Calculated properties

We ran DFT-r2SCAN on Rh2PtZn4 in I4/mmm and found that its ratio of absorption cross-section to particle volume for a small sphere suspended in water at wavelengths of 400 to 700 nm is 16 μm²/μm³ and its ratio of absorption cross-section to particle volume for a small sphere suspended in water at wavelengths of 700 to 1350 nm is 4.4 μm²/μm³.

We ran DFT-r2SCAN on Ca2PdZn2 in C2/c and found that its unscreened free-electron (Drude) plasma energy is 3.58 eV, its minimum unscreened ħω_p over polarizations is 3.26 eV, its lowest plasmon energy is 10.82 eV, its localized surface plasmon resonance quality factor −ε1/ε2 at 633 nm is 1.3, its solar absorptivity of the opaque material is 30 % and its daylight transmission at 10 nm thickness is 44 %.

When La2MgCoAl in P4/mmm, #123 is calculated with DFT-r2SCAN, the average net Bader charge per La atom is 1.00 e, the average net Bader charge per Mg atom is -0.38 e, the average net Bader charge per Co atom is -2.18 e and the average net Bader charge per Al atom is 0.56 e.

When NaLi3Ni4F12 in Im-3 is calculated with r2SCAN+U, the heat of formation is -2.62 eV atom⁻¹.